Computed values

The point defect K_Ge in Ge4SeS3 (space group P-1, no. 2) (ordered compound, not a random alloy, Wyckoff site 2i, 3 × S at d_avg = 2.44 Å) was studied in r2SCAN+rVV10, where its nearest-neighbour K–S distance, charge state -1 equals 2.98 Å and its K dopant offset from the lattice site at q = -1 equals 0.49 Å.